DFT (PBEsol) gives Ag diffusion along the symmetrical [1-10] tilt boundary (Σ = 3, (112) boundary plane) in face-centred cubic Rh (remark: the same calculation in r2SCAN missed its lab check) a Q = E_f + E_m along [1-10] (E_f = 0 if no defect must form) of 2.67 eV, a Q = E_f + E_m along [11-1] (E_f = 0 if no defect must form) of 2.86 eV, an activation energy in the easiest direction minus the bulk value of -1.15 eV and an activation enthalpy of s·δ·D_gb relative to volume diffusion, lowest-energy direction of -1.52 eV.